BaBi2Hf (space group R-3m), biaxially strained by -2% in the (0001) plane; DFT (PBEsol); calculated Eg: 0.00 eV
Br2CaZn (space group R-3m), fixed CaHgBr2 cell; DSH; calculated Eg: 3.98 eV
ordered LaZn1.5Cd0.5 (space group P-6m2); hybrid DFT (HSE06); calculated Eg: 0.00 eV
La2N (space group P4/mmm); hybrid DFT (HSE06); calculated Eg: 0.00 eV
RhSiSr (space group P4/nmm); HISS+SOC; calculated Eg: 0.00 eV
Au8HfScZn2 (space group P-1); r2SCAN+SOC; calculated Eg: 0.00 eV
Ge3La2Ru4Zn (space group P-4m2); PBEsol+SOC; calculated Eg: 0.00 eV
Be4SeO7 (space group F-43m), on the lattice of Be4TeO7; GW (G₀W₀@HSE06); calculated Eg: 2.71 eV
Hg2MgTe3 (space group Cmc2_1); evGW@r2SCAN; calculated Eg: 1.22 eV
wurtsalt N2ZnZr, biaxially strained by -1.5% in the (0001) plane; HSEsol; calculated Eg: 3.00 eV
Al2BiSbTe4 (space group P2/m), at 3 GPa; HSEsol; calculated Eg: 0.00 eV
GaHS (space group P1); HSE06+D3(BJ); calculated Eg: 3.09 eV